Computed values

According to r2SCAN+rVV10, pseudomorphic Pt on Ag(111) (remark: this method missed its lab check on wetting) has an energy change per atom on transferring metal from its unstrained bulk to monolayer 1 (negative when it wets) of 0.26 eV, a layer-resolved formation energy per atom, ML 2, relative to unstrained bulk metal of 0.36 eV, a layer-resolved formation energy per atom, ML 3, relative to unstrained bulk metal of 0.00 eV, a surface energy change Δγ at 1 ML, with the film metal referenced to its bulk of 0.57 J/m^2, a per-atom atomization energy of the first adsorbed monolayer, to free atoms and the bare substrate of 5.85 eV and a burial energy per atom of the first monolayer, below the substrate's top layer of -0.30 eV.
According to rev-vdW-DF2, pseudomorphic Rh on Re(0001) (remark: the same calculation in r2SCAN+rVV10 missed its lab check on wetting) has an energy change per atom on transferring metal from its unstrained bulk to monolayer 1 (negative when it wets) of -0.61 eV, a layer-resolved formation energy per atom, ML 2, relative to unstrained bulk metal of 0.25 eV, a layer-resolved formation energy per atom, ML 3, relative to unstrained bulk metal of -0.02 eV, a surface energy change Δγ at 1 ML, with the film metal referenced to its bulk of -1.47 J/m^2, a per-atom atomization energy of the first adsorbed monolayer, to free atoms and the bare substrate of 6.72 eV and a burial energy per atom of the first monolayer, below the substrate's top layer of 0.57 eV.
According to r2SCAN+rVV10, pseudomorphic Ag on W(100) (remark: this method missed its lab check on wetting; the slab's magnetism may be an artefact) has an energy change per atom on transferring metal from its unstrained bulk to monolayer 1 (negative when it wets) of -0.53 eV, a layer-resolved formation energy per atom, ML 2, relative to unstrained bulk metal of -0.09 eV, a layer-resolved formation energy per atom, ML 3, relative to unstrained bulk metal of 0.01 eV, a surface energy change Δγ at 1 ML, with the film metal referenced to its bulk of -0.84 J/m^2, a per-atom atomization energy of the first adsorbed monolayer, to free atoms and the bare substrate of 3.70 eV and a burial energy per atom of the first monolayer, below the substrate's top layer of 3.37 eV.
According to DFT-PBEsol, pseudomorphic W/Au(110) (remark: the same calculation in r2SCAN+rVV10 missed its lab check on wetting) has an energy change per atom on transferring metal from its unstrained bulk to monolayer 1 (negative when it wets) of 2.75 eV, a layer-resolved formation energy per atom, ML 2, relative to unstrained bulk metal of 0.03 eV, a layer-resolved formation energy per atom, ML 3, relative to unstrained bulk metal of -0.03 eV, a surface energy change Δγ at 1 ML, with the film metal referenced to its bulk of 3.73 J/m^2, a per-atom atomization energy of the first adsorbed monolayer, to free atoms and the bare substrate of 6.40 eV and a burial energy per atom of the first monolayer, below the substrate's top layer of -1.21 eV.
At the DFT-PBEsol level, pseudomorphic Ti/Pt(111) (remark: the same calculation in r2SCAN+rVV10 missed its lab check on wetting) shows an energy change per atom on transferring metal from its unstrained bulk to monolayer 1 (negative when it wets) of -0.62 eV, a layer-resolved formation energy per atom, ML 2, relative to unstrained bulk metal of -0.13 eV, a layer-resolved formation energy per atom, ML 3, relative to unstrained bulk metal of 0.14 eV, a surface energy change Δγ at 1 ML, with the film metal referenced to its bulk of -1.48 J/m^2, a per-atom atomization energy of the first adsorbed monolayer, to free atoms and the bare substrate of 6.44 eV and a burial energy per atom of the first monolayer, below the substrate's top layer of -1.50 eV.
At the rev-vdW-DF2 level, pseudomorphic Cu/Pd(110) (remark: the same calculation in r2SCAN+rVV10 missed its lab check on wetting) shows an energy change per atom on transferring metal from its unstrained bulk to monolayer 1 (negative when it wets) of -0.30 eV, a layer-resolved formation energy per atom, ML 2, relative to unstrained bulk metal of 0.13 eV, a surface energy change Δγ at 1 ML, with the film metal referenced to its bulk of -0.45 J/m^2, a per-atom atomization energy of the first adsorbed monolayer, to free atoms and the bare substrate of 3.90 eV and a burial energy per atom of the first monolayer, below the substrate's top layer of 0.12 eV.
At the rev-vdW-DF2 level, pseudomorphic Ta on Ti(0001) (remark: the same calculation in r2SCAN+rVV10 missed its lab check on wetting; the slab's magnetism may be an artefact) shows an energy change per atom on transferring metal from its unstrained bulk to monolayer 1 (negative when it wets) of 0.33 eV, a layer-resolved formation energy per atom, ML 2, relative to unstrained bulk metal of 0.08 eV, a surface energy change Δγ at 1 ML, with the film metal referenced to its bulk of 0.72 J/m^2, a per-atom atomization energy of the first adsorbed monolayer, to free atoms and the bare substrate of 7.92 eV and a burial energy per atom of the first monolayer, below the substrate's top layer of -0.15 eV.
According to r2SCAN+rVV10, pseudomorphic Co/Ir(111) (remark: this method missed its lab check on wetting; the reference is hcp Co, though this method puts fcc lower) has an energy change per atom on transferring metal from its unstrained bulk to monolayer 1 (negative when it wets) of 0.06 eV, a layer-resolved formation energy per atom, ML 2, relative to unstrained bulk metal of 0.01 eV, a layer-resolved formation energy per atom, ML 3, relative to unstrained bulk metal of 0.19 eV and a surface energy change Δγ at 1 ML, with the film metal referenced to its bulk of 0.14 J/m^2.